revTPSS predicts that tetragonal MnMoAs (space group No. 129) (remark: not the ground state; doubtful) has a volume of 15.5 Å³ per atom.